Computed values

formula & symmetry & case & method & result \\
\hline
rhombohedral strontium orthoborate & No. 167 & - & r²SCAN & r2SCAN phonon thermal conductivity in the a direction at 300 K from Boltzmann transport theory 1.41 W/mK; b-axis κ_l at T = 300 K obtained by solving the BTE with the r²SCAN functional 1.41 W/mK; phonon thermal conductivity along the c axis at 300 K from r2SCAN Boltzmann transport calculations 1.25 W/mK; Λ_50 at 300 K (phonon BTE, r2SCAN) 2.0 nm; isotropic average of the lattice thermal conductivity tensor at 300 K without isotopic disorder (phonon Boltzmann equation, r2SCAN meta-GGA) 1.46 W/mK; four-phonon contribution to the total scattering rate of heat-carrying phonons at 300 K (BTE, r2SCAN) 24.9 % \\
Lu2WO6 & P212121 & (010) surface & r²SCAN & IP 7.18 eV \\